## reaction Ru(Me-amd)2(CO)2* → Ru(Me-amd)2(CO)* + CO* on Ru(10-15) precovered with 5.9 O per nm², 1.69 nm² cell, Me-amd: N,N'-dimethylacetamidinate
RPBE//rev-vdW-DF2 results
remark: the layer rearranges into a higher form than its reference, and a lower one may exist; the search may have missed a lower arrangement of the layer; only an estimate, as no saddle converged; it binds differently on the clean surface
change in transition-state energy from the clean surface, with both energies relative to the gas: 2.13 eV